Compound; Symmetry; Case; Theory; Remark; Result
gas-phase dissociative ionization e⁻ + Rh(acac)(C2H4)2 → Rh(C2H4)2 + acac⁺ (rearranged) + 2 e⁻; -; acac: acetylacetonato; ωB97M-V//ωB97X-D3(BJ); not checked against measurements; thermochemical threshold at 0 K 11.91 eV
amorphous InGaZnO₄ with a low mass density of 5.53 g cm⁻³; -; "O atom (bonded to 2 Ga and 1 Zn; 2.42 Å from the defect) at an O vacancy (charge 0; the missing O was bonded to 1 Ga and 2 Zn; nearest metals Ga at 1.4 Å, Zn at 1.8 Å, Ga at 2.9 Å, Zn at 3.1 Å and Ga at 3.8 Å)"; HSE06 on r2SCAN geometries; "such values missed their lab check; a learned potential made the glass"; ¹⁷O quadrupole coupling C_Q (eQV_zz/h) 4.38 MHz
gaseous tetramethoxotitanium (Ti(OMe)4); -; Ti atom (bonded to 4 O), isolated molecule; RPBE ΔSCF on r2SCAN+rVV10 geometries; "its calibration, in a metal, may not carry over; less sure for a transition metal in a compound"; vacuum-referenced Ti 2p3/2 core-level binding energy calibrated against one experimental peak 462.37 eV
Si dangling bond (backed by two N and one O) with added F near the interface of Si4O5N2 on Si(001); -; 1.9 Å from interface 1 on the amorphous Si₄O₅N₂ side; HSE; one site in one model; "total spin moment in charge state 0 0.00 μ_B; length of the shortest bond formed by the F atom, with Si, charge state 0 1.58 Å; q_IAO(F), charge state 0 -0.53 e"
reaction CHCHCHCH(CH)O* + O* → CHCHCHCH(C)O* + OH* on the Mo(111) surface; -; -; harmonic transition-state theory on rev-vdW-DF2; this method missed its lab check on barriers; "log10(k_f/s⁻¹) at 200 °C, per site at unit coverages 3.1; log10(k_f/s⁻¹) at 300 °C, per site at unit coverages 4.9; log10(k_f/s⁻¹) at 400 °C, per site at unit coverages 6.1; log₁₀(k_−1/s⁻¹), reverse step, per site with θ = 1 for each reacting adsorbate, T = 300 °C 4.5"
bulk LiF; Fm-3m; etch reaction LiF(s) + 2 CO(g) → LiF(CO)2(g); HSE06-D3(BJ)//r2SCAN+rVV10; only r2SCAN+rVV10 has a lab check's verdict; ΔE_overall per atom removed 2.46 eV
the gas-phase dissociative electron attachment e⁻ + WCl4(OH) → WCl4⁻ + OH; -; -; r2SCAN-D4//ωB97X-D3(BJ); not checked against measurements; thermochemical threshold at 0 K 1.64 eV
YRhGa; Pnma; r2SCAN structure, axes b < a < c; r²SCAN; -; Fermi velocity averaged over the Fermi surface 4.45 ×10⁵ m/s